Simulation summary

| Compound | Case | Theory | Remark | Result |
|---|---|---|---|---|
| Ta adatom on Ir(110) | - | GGA-PBEsol | - | nearest-neighbor Ir distance at the saddle point of the minimum-barrier hop 2.40 angstrom; transition-state height above the clean surface's topmost atom, for the lowest-barrier hop 1.15 angstrom; Bader charge at the transition state of the lowest-barrier hop 1.20 e; abs(ms) of the adatom from Hirshfeld partitioning, saddle point of the lowest-barrier hop 0.00 μB |
| (101) face of α-cristobalite (SiO2) bearing 4.9 single silanols (≡Si–OH) per square nanometre | reaction O-H* + AlBr3 → O-AlBr2* + HBr (first ligand exchange), periodic cell with a 1.63 nm² cross section | HSE06-D3(BJ)//r2SCAN+rVV10 | - | calculated initial band gap Eg of the thin slab with its surface states 7.75 eV; top of the slab's occupied states referenced to vacuum before the step -9.19 eV; lowest unoccupied eigenvalue of the slab prior to the step (E_vac = 0) -1.44 eV; calculated band gap of the thin slab after the reaction step (surface states included, any gas-phase product removed) 6.63 eV; position of the slab's highest filled level on the vacuum scale following the reaction and release of any volatile product -8.38 eV; E_LUMO − E_vac of the slab after reaction, with any gaseous byproduct removed -1.75 eV |
| tungsten interstitial in amorphous HfAl2O5 | charge state +1, EF at midgap, averaged over the lowest-energy site of each cell | PBEsol on r2SCAN geometries | not checked against measurements; a learned potential made the glass; the glass settled further in some cells | incorporation energy with respect to bulk W 4.07 eV; solution energy relative to a free tungsten atom -5.08 eV |
| an extra He atom in amorphous Ta4N5 | mean over cells, at the most stable site | r²SCAN | a learned potential made the glass | d_min(He–host) 2.37 angstrom; CN of He 11.3 |